Task: estimate the r2SCAN+rVV10 result for ScPSe2S2 [#2].
Answer: mean electron effective mass 0.99 electron masses

Q: What does r2SCAN+U+rVV10 give for TlCuCoCl6 [P1]?
A: The mean electron effective mass is 7.00 electron masses.

Task: estimate the r2SCAN+rVV10 result for NaTl2GaI4 [#10].
Answer: mean electron effective mass 0.31 electron masses

Q: What does r2SCAN+U+rVV10 give for CsSrTiBr6 [#1]?
A: The mean electron effective mass is 11.00 electron masses.

Q: What does DFT (r2SCAN) give for LaGeSbO6 [#149]?
A: The mean electron effective mass is 0.51 electron masses.

Task: estimate the r2SCAN+rVV10 result for C5H6N2OS [#14].
Answer: mean electron effective mass 3.50 electron masses

Q: What does DFT (r2SCAN) give for copper monofluorophosphate [#2]?
A: The mean electron effective mass is 31.00 electron masses.

Task: estimate the r2SCAN+U+rVV10 result for NiSnBr6 [P-31c].
Answer: mean electron effective mass 1.60 electron masses

Q: What does r2SCAN+rVV10 give for C2H8NO5P [#14]?
A: The mean electron effective mass is 7.30 electron masses.

Q: What does DFT (r2SCAN) give for Na2Be2F7 [C2/m]?
A: The mean electron effective mass is 6.40 electron masses.

Q: What does DFT (r2SCAN) give for K3Tl3CdF8 [#166]?
A: The mean electron effective mass is 0.67 electron masses.

Task: estimate the DFT (r2SCAN) result for SrAgScS3 [#11].
Answer: mean electron effective mass 0.60 electron masses